DFT-r2SCAN gives the neutral Te self-interstitial (Te_{i}) in monoclinic mercury zinc telluride (HgZn2Te3) (space group Pm, No. 6) (24-atom cell) a maximum atomic displacement in the host lattice of 1.371 Å.